Compound; Space group; Method; VRH shear modulus G [GPa]; Young's modulus (Voigt–Reuss–Hill average) [GPa]; c11 [GPa]; c12 [GPa]; c13 [GPa]
Ga2Al4As5P; P3m1; r2SCAN; 46.05; 115.3; 145.6; 51.07; 34.46